First-principles data

alpha-Al₂O₃ (space group R3̄c, rhombohedral), Co in an interstitial position, charge +2, spin 3/2, about Ci symmetry, nucleus: Co with 6 O at 1.98 to 1.99 Å and 2 Al at 2.25 Å, part of the defect and with the most spin / HSE06 hybrid DFT (remark: transition-metal guests' couplings missed their lab check; the orbital term is left out, and may be large) / one-third of the trace of the ⁵⁹Co hyperfine tensor: -166 MHz / axial hyperfine interaction constant b for Co-59 (A∥ = a + 2b): -44.0 MHz
diamond cubic Si (space group Fd-3m), Sn on Si's site next to interstitial Co, charge +1, spin 1, about C2v symmetry, nucleus: Co with 9 Si at 2.40 to 2.77 Å and 1 Sn at 2.85 Å, part of the defect and with the most spin / HSE06 hybrid DFT (remark: transition-metal guests' couplings missed their lab check; the orbital term is left out, and may be large) / one-third of the trace of the ⁵⁹Co hyperfine tensor: -120 MHz / axial hyperfine interaction constant b for Co-59 (A∥ = a + 2b): -1.22 MHz